Ti replacing Al at the (101)[010] STGB in θ-CuAl2, solute concentration at the boundary of 1 atom/0.92 nm² by DFT-PBEsol (remark: not checked against measurements; a lower structure of the clean boundary exists) → segregation energy at the most stable site, relative to a substitutional site in bulk CuAl2 (negative = favorable segregation) -0.09 eV